Computed values

compound, symmetry, case, functional, remark, substitution energy [eV]
tetragonal V2MgO4, "I41/amd, #141", "Ta_Mg center, 1 of 4 replaced", r²SCAN+D3(BJ), not the ground state; doubtful: the cell's symmetry or starting geometry may have kept it from a lower structure, 2.65